DFT results

Compound; Space group; Case; Functional; Result
Ir2FeAl; Fm-3m; (110) surface; r2SCAN; work function 5.03 eV
YMg₅Ge; #139; H interstitial (Hᵢ); r2SCAN; "binding energy of one added H atom 0.54 eV; volume that one added H atom takes up -0.6 Å³; change of the cell's net moment with one H atom added 0.00 μB"